First-principles data

compound	space group	system	theory	remark	result
ordered Hf0.5Ti0.5Te2	-	neutral Ti-site vacancy in a sheet, 36-atom host supercell, chemical potentials taken from the elemental phases	r2SCAN+D3(BJ)	doubtful: it includes the strain energy of another functional's geometry	energy of formation 4.1 eV
In	P63/mmc	(0001) surface, 8.1 Å film	WC	-	average DOS within approximately ±0.2 eV of the Fermi level 0.512 states/eV per atom